First-principles data

Compound  System  Functional  Remark  Result
Se vacancy near the interface of amorphous HfO2 on monolayer WSe2  1.6 Å into the monolayer WSe2 from interface 1, at a site bonded to 3 W  HSE06+D3(BJ)  one site in one model; this method missed its lab check  transition level above valence band of monolayer WSe2 (0/-1) 1.13 eV; transition level below conduction band of monolayer WSe2 (0/-1) 0.62 eV; transition level above valence band of amorphous HfO2 (0/-1) 3.49 eV; transition level below conduction band of amorphous HfO2 (0/-1) 2.07 eV; transition level above valence band of monolayer WSe2 (-1/-2) 1.66 eV; transition level below conduction band of monolayer WSe2 (-1/-2) 0.09 eV
Se vacancy near the interface of h-BN on monolayer WSe2  1.6 Å into the monolayer WSe2 from interface 2, at a site bonded to 3 W  TASK  one site in one model; not converged with the cell's size; the same calculation in HSE06 missed its lab check  transition level above valence band of monolayer WSe2 (0/-1) 1.15 eV